Calculated properties

Compound; Case; Theory; Remark; Result
IrCl₃ + CH₄ → IrH(CH₃)Cl₃ (gas phase, oxidative addition); -; r2SCAN-D4 on a saddle from the learned potential OrbMol-v2; "not checked against measurements; DFT didn't confirm this saddle; strong spin-orbit coupling is left out"; "electronic energy of the transition structure in step 1 of the 2-step singlet mechanism referenced to the isolated reactants 47.8 kJ mol⁻¹; electronic energy of the transition structure in step 2 of the 2-step singlet mechanism referenced to the isolated reactants 56.6 kJ mol⁻¹"
formation of Ir(SiHF₂)(CO)₄ from IrH(CO)₄ and SiF₂ via gas-phase insertion; -; r2SCAN-D4 on a saddle from the learned potential OrbMol-v2; "not checked against measurements; DFT didn't confirm this saddle"; electronic energy of the singlet transition state relative to the separated reactants 145.9 kJ mol⁻¹
gas-phase proton-transfer reaction Zr(CH₃O)₃Cl + CH₃OH → Zr(CH₃O)₄ + HCl; -; r2SCAN-D4 on a saddle from the learned potential OrbMol-v2; "not checked against measurements; DFT didn't confirm this saddle"; electronic energy of the singlet transition state relative to the separated reactants 10.6 kJ mol⁻¹
the gas-phase oxidative addition Cu(hfac) + HCl → CuH(hfac)Cl; hfac: hexafluoroacetylacetonate; ωB97M-V on a saddle from the learned potential OrbMol-v2; "not checked against measurements; DFT didn't confirm this saddle"; transition-state electronic energy relative to the separated reactants, triplet path 277.2 kJ mol⁻¹
the gas-phase protolysis TaH3Cp2 + HI → TaH3CpI + CpH; -; ωB97M-V on a saddle from the learned potential OrbMol-v2; "not checked against measurements; DFT didn't confirm this saddle"; "electronic energy of the transition structure in step 1 of the 2-step singlet mechanism referenced to the isolated reactants 111.2 kJ mol⁻¹; electronic energy of the transition structure in step 2 of the 2-step singlet mechanism referenced to the isolated reactants 134.6 kJ mol⁻¹"
gas-phase oxidative addition Ru(PhEt) + CH4 → RuH(PhEt)(CH3); PhEt: ethylbenzene; r2SCAN-D4 on a saddle from the learned potential OrbMol-v2; "not checked against measurements; DFT didn't confirm this saddle"; "electronic energy of the transition structure in step 1 of the 2-step singlet mechanism referenced to the isolated reactants 90.5 kJ mol⁻¹; electronic energy of the transition structure in step 2 of the 2-step singlet mechanism referenced to the isolated reactants 6.4 kJ mol⁻¹"
gas-phase reaction Ru(C2H5)Cp(CO)2 + HOSiH2OSiH2OH → Ru(OSiH2OSiH2OH)Cp(CO)2 + C2H6; "path: proton relay through the neighboring OH; second reactant: a molecular model of a pair of neighbouring silanols; surface modeled: silica"; PW6B95-D3(BJ) on a saddle from the learned potential OrbMol-v2; "not checked against measurements; DFT didn't confirm this saddle; the direct proton transfer may be lower"; electronic energy of the transition structure in step 2 of the 2-step singlet mechanism referenced to the isolated reactants 130.3 kJ mol⁻¹